DFT results

At the HSE06 hybrid DFT level, antisite Si on the N sublattice in beta-silicon nitride (3-fold Si-coordinated N site, mean distance 1.73 Å, total magnetic moment 0 μB for q = +1 and 1 μB for q = 0) (remark: one charge is never the lowest (negative U)) shows a mass-weighted displacement ΔQ between the charge states (+1/0) of 3.51 amu^½ Å and a largest displacement of an atom between the charge states (+1/0) of 0.57 Å.